Simulation summary

TiVO4 (Cmmm, No. 65) (1/1 superlattice) was studied in PBEsol, where its net spin moment equals 0.2 Bohr magnetons per atom.